Computed values

Formula, Space group, Case, Functional, Energy of cleavage [J/m2]
CdI2-type SnSe2, -, "nanosheet, 1 layer", PET-OMat-S+D3(BJ) (machine-learned potential), 0.4
Hf2SSe3, C2/m, "sheet, 1 layer", PBE+D3(BJ), 0.4
α-MoO3, -, "nanosheet, 1 layer", rev-vdW-DF2, 0.3
MoSSe, Pnma, "sheet, 3 layers", r²SCAN+D3(BJ), 0.5
α-AgF2, -, "nanosheet, 1 layer", LDA, 0.6
3R-MoS2, R3m, "nanosheet, 2 layers", PET-OMAD-S+D3(BJ) (machine-learned potential), 0.9
Bi4O4Cl3Br, Amm2, "nanosheet, 1 layer", MACE-MPA-0+D3(BJ) (machine-learned potential), 0.4
CuI, P3m1, "nanosheet, 4 layers", PET-MAD-S 1.6+D3(BJ) (machine-learned potential), 0.3
Sn3Se2S4, P-1, "nanosheet, 2 layers", r²SCAN+D3(BJ), 0.3
Sb4Se3Te3, Pm, "nanosheet, 3 layers", MACE-MPA-0+D3(BJ) (machine-learned potential), 0.5
As4S3Se3, Cm, "nanosheet, 3 layers", PET-OMat-S+D3(BJ) (machine-learned potential), 0.5
VSnS4, C2/m, "sheet, 2 layers", r²SCAN+rVV10, 0.3